| formula | symmetry | system | method | remark | result |
|---|---|---|---|---|---|
| a-TiO2 with an OH site density of 4.1 sites/nm² | - | reaction O-H* + TiCl4 → O-TiCl3* + HCl, at a gas pressure of 10 Pa, in a 1.46 nm² simulation cell | transition-state theory on optB88-vdW//r2SCAN+rVV10 | not checked against measurements; one patch of a glass that a learned potential made | Arrhenius activation energy of desorption of the gaseous product (250 °C) 0.40 eV; log10 of the rate constant of desorption of the gaseous product in s⁻¹ (250 °C) 11.3 |
| wurtzite GaN | P63mc | interstitial Fe, charge +3, spin 5/2, about C3v symmetry, nucleus: N with 4 Ga at 1.96 to 2.02 Å, 2.53 Å from the atom with the most spin, mean of 3 alike | r2SCAN on HSE06 geometries | in a test radical the isotropic part was over 25% off the all-electron value | isotropic ¹⁴N hyperfine coupling a 3.44 MHz; axial ¹⁴N hyperfine coupling b (A∥ = a + 2b) 1.09 MHz |
| YF3 bulk | Pnma | etch reaction YF3(s) + H2(g) → YHF2(g) + HF(g) | rev-vdW-DF2//r2SCAN+rVV10 | only r2SCAN+rVV10 has a lab check's verdict | overall reaction energy per atom removed 6.48 eV |
| the reaction CH3CHC* → CH2CHC* + H* on Ru/Si-terminated CsCl-type RuSi(110) | - | - | r2SCAN+rVV10//rev-vdW-DF2 | the same calculation in rev-vdW-DF2 missed its lab check | activation barrier from the adsorbed reactant 1.52 eV |
| wurtzite ZnO | P6_3mc | substitutional N on the O site paired with substitutional N on the O site, charge -1, spin 1/2, about Cs symmetry, nucleus: O with 4 Zn at 1.96 to 2.02 Å, 3.22 Å from the atom with the most spin, mean of 2 alike | r2SCAN on HSE06 geometries | in a test radical the isotropic part was over 25% off the all-electron value | isotropic ¹⁷O hyperfine coupling a -6.43 MHz; axial ¹⁷O hyperfine coupling b (A∥ = a + 2b) -3.32 MHz |
| a free-standing (010) film of 6 cation layers cut from polar orthorhombic (Pca21) HfO2 | - | polar axis c, with 4 H2O taken up on each face per 26 Å² cell | r2SCAN+rVV10 | the same calculation in HSE06 missed its lab check; some molecules are loosely bound and turn easily; sensitive to the arrangement of H; the k-mesh can miss a band edge | ionisation energy (from the bulk band edge, mean of both faces) 7.85 eV |
| reaction PbOCl2(g) + e⁻ → PbCl2⁺(g) + O(g) + 2e⁻ | - | - | CCSD(T)//ωB97X-D3(BJ) | not checked against measurements | thermochemical threshold energy at 0 K 11.03 eV |
| non-crystalline RuO2 skin on Ru(0001) carrying 3.8 OH groups per nm² (native oxide of ruthenium, modelled) | - | reaction Ru(tmm)(CO)3 → Ru(tmm)(CO)2* + CO (Ru(tmm)(CO)3 = tricarbonyl(trimethylenemethane)ruthenium) at a full inhibitor layer of aniline (bound by aniline + OH* → C6H6N* + H2O; 3.8 per nm²), less one molecule per cell,, 1.57 nm² of surface per supercell | r2SCAN+rVV10 | not checked against measurements; from a constrained structure, not a true saddle; one patch of a glass that a learned potential made; the true top may be higher | transition-state energy (relative to the separated reactants) 0.55 eV; activation barrier (from the adsorbed state) 1.46 eV; shift of the transition-state energy by the inhibitor (inhibited less uninhibited surface, each at its best site) 0.23 eV |
| V | Im-3m | slip by 1/2[1-11] on (110), under 3% tensile strain along the plane's normal, counting the work against that constant stress | RPBE on r2SCAN geometries | not checked against measurements | unstable stacking fault energy (relaxed only along the normal) 588 mJ/m² |
| antipolar Pbca-ZrO2 with 12.5% of the host cations replaced by tin | - | 0 GPa, Zr28Sn4O64 quasirandom supercell, single configuration | HSE06 on r2SCAN+rVV10 geometries | not checked against measurements | calculated band gap (counting any defect levels) 5.28 eV |
| Sc-doped, O-deficient Pca2_1 Hf0.5Zr0.5O2 with Sc on 6.25% of cation sites and O vacancies on 1.56% (charge-compensating) plus 1.56% (uncompensated) of the O sites | - | zero stress, one Hf15Zr15Sc2O62 SQS supercell, coherent switching path through the t-phase | r2SCAN+rVV10 | this method missed its lab check; real films switch at far lower fields | intrinsic coercive field from the path's steepest slope (forward) 11.1 MV/cm; intrinsic coercive field from the path's steepest slope (backward) 9.9 MV/cm |
| dissociative electron ionization of gaseous C5F10O to CF3, rearranged CF3CFC(O)CF3⁺ and 2e⁻ | - | parent molecule: perfluoro(3-methyl-2-butanone) | PBE0-D3(BJ)//ωB97X-D3(BJ) | - | thermochemical threshold energy at 0 K 13.19 eV |